DFT results

BaSnS3 (space group C2/c); r²SCAN+rVV10; E_form: -1.31 eV atom⁻¹
RbMgTiBr6 (space group C2/c); r²SCAN+U+rVV10; E_form: -1.64 eV atom⁻¹